First-principles data

Within r2SCAN, Er2O2S (P-3m1) (remark: 4f moments left out) is found to have a magnetic moment per atom of 0.0 μ_B/atom.